DFT results

Calculations on the surface reaction Ti(N(CH3)2)(NH2)(ads) + H(ads) → Ti(NH2)(ads) + HN(CH3)2(ads) on N/Ti-terminated TiN(100) with rev-vdW-DF2 (remark: this method puts whole depositions too far uphill) yield a reaction energy at infinite separation of the adsorbed species of 1.10 eV.
Calculations on the antiphase boundary on (110) in BAs (F-43m) (after sliding sideways from the ideal structure, under 3% compressive strain along the plane's normal, counting the work against that constant stress, repeated every 30 Å) with r²SCAN (remark: not checked against measurements) yield a computed bandgap narrowing of 0.308 eV, a valence band edge shift with respect to the perfect crystal of 0.019 eV and a ΔEc relative to the perfect crystal (positive = higher in energy) of -0.289 eV.